First-principles data

We ran r2SCAN on Tb3Se4 in I-43d and found that its interband ε2 (0.5 eV) is 14, its interband ε2 (0.75 eV) is 3.3, its interband ε2 (1 eV) is 7.5, its interband ε2 (1.25 eV) is 5.4, its interband ε2 (1.5 eV) is 2.3 and its interband ε2 (2 eV) is 3.4.
We ran r2SCAN on Mn<sub>6</sub>NiRh in No. 123 and found that its states at the Fermi level per eV per atom of its element (Mn 3d) is 0.41, its states at the Fermi level per eV per atom of its element (Ni 3d) is 0.46 and its states at the Fermi level per eV per atom of its element (Rh 4d) is 0.15.
When BaAuSn2 in Cmcm is calculated with r2SCAN, the states at Fermi level with spin-orbit coupling is 0.36 per eV per atom.
When divanadium phosphide in No. 62 is calculated with r2SCAN, the reflectance (450 nm) is 55 %, the reflectance (550 nm) is 55 %, the reflectance (633 nm) is 58 % and the reflectance (650 nm) is 58 %.
When RbNaTl<sub>2</sub>Br<sub>4</sub> in No. 10 is calculated with r2SCAN+rVV10, the formation energy is -1.4 eV/atom.
When Rb<sub>4</sub>Y<sub>3</sub>HfS<sub>8</sub> in No. 166 is calculated with r2SCAN+rVV10, the nearest neighbours (Hf–S) is 2.62 Å, the nearest neighbours (Y–S) is 2.74 Å and the nearest neighbours (Rb–S) is 3.24 Å.
When Pd<sub>6</sub>AuIn in No. 187 is calculated with r2SCAN, the interband ε2 (0.5 eV) is 71, the interband ε2 (0.75 eV) is 56, the interband ε2 (1 eV) is 41, the interband ε2 (1.25 eV) is 28, the interband ε2 (1.5 eV) is 22 and the interband ε2 (2 eV) is 16.
We ran r2SCAN on BaCa2Zn4 in Immm and found that its permittivity at 633 nm (ε1) is -13 and its permittivity at 633 nm (ε2) is 10.